Simulation summary

Cs2NaInBr6 [Fm-3m], neutral Cs interstitial, 30-atom cell, from the pure elements by HSE06 (remark: doubtful: it includes the strain energy of another functional's geometry) => defect formation energy 0.30 eV
Ru₃GaAl₂ [Cmmm], neutral missing Ru atom (v_Ru) (next to 6 Al and 2 Ga), 24-atom supercell, referenced to the pure elements by r2SCAN => defect formation energy 1.50 eV
Ti₄PdS₈ [C2/m], neutral missing S atom (v_S) (site 2 of 3), 26-atom supercell, referenced to the pure elements by BEEF-vdW (remark: doubtful: it includes the strain energy of another functional's geometry) => defect formation energy 2.35 eV
Zr4RhGa [I422], neutral Rh vacancy, 24-atom cell, from the pure elements by TM (remark: doubtful: it includes the strain energy of another functional's geometry) => defect formation energy 2.69 eV